formula, symmetry, method, E_f [eV per atom]
Na2KAs, No. 160, OFR2, -0.40